First-principles data

Within r2SCAN+D3(BJ), TaIn2AsO8 (Cmmm) is found to have a formation energy per atom of -2.0 eV per atom.